ωB97M-V//r²SCAN+rVV10 predicts that NH3 adsorbate on a hydroxylated monoclinic HfO2(001) surface with a bridging OH coverage of 7.6 per nm² (undissociated, 0.95 molecules/nm²) (remark: not checked against measurements) has an adsorption energy (negative if bound) of -1.17 eV. RPA+rSE@PBEsol//r²SCAN+rVV10 gives ZrCl4 on 2×1-reconstructed Si0.5Ge0.5(100) with both atoms of each dimer capped by one H (undissociated, 0.82 molecules/nm²) (remark: not checked against measurements; one random arrangement of the alloy) an adsorption energy (negative if bound) of -0.63 eV. RPBE//rev-vdW-DF2 gives the CH3NCH2 adsorbate on the Al/Rh-terminated RhAl(110) facet (remark: the same calculation in rev-vdW-DF2 missed its lab check) an adsorption energy (negative if bound) of -0.33 eV and a formation energy (against CH4(g), NH3(g) and H2(g)) of 2.99 eV. r²SCAN+rVV10//rev-vdW-DF2 predicts that Mo(321) with adsorbed MoF4 (remark: the same calculation in rev-vdW-DF2 missed its lab check; some starts fell apart, so it may be short-lived) has an adsorption energy (negative if bound) of -5.53 eV and a formation energy (against Mo(s), HF(g) and H2(g)) of -5.53 eV. r²SCAN+rVV10 gives Si2H6 adsorbed on hydroxylated α-cristobalite SiO2(101) with 4.9 single Si–OH groups per nm² (undissociated, 0.61 molecules/nm²) (remark: this method missed its lab check) an adsorption energy (negative if bound) of -0.35 eV. RPBE-D3//r²SCAN+rVV10 gives acetic acid adsorbed on bare bixbyite Y2O3(111) (undissociated, 0.52 molecules/nm²) (remark: at best metastable, as a reacted form is lower in r2SCAN+rVV10) an adsorption energy (negative if bound) of -1.05 eV. RPA+rSE@PBEsol//r²SCAN+rVV10 gives H2S adsorbed on a free monolayer of h-BN (coverage 0.74 per nm², intact) (remark: not checked against measurements) an adsorption energy (negative if bound) of -0.16 eV. rev-vdW-DF2//r²SCAN+rVV10 predicts that thiophene adsorbed on Si(100)-(2×1), with one OH and one H on each dimer, and every OH on the same side of the row (coverage 0.85 per nm², intact) (remark: not checked against measurements) has an adsorption energy (negative if bound) of -0.42 eV.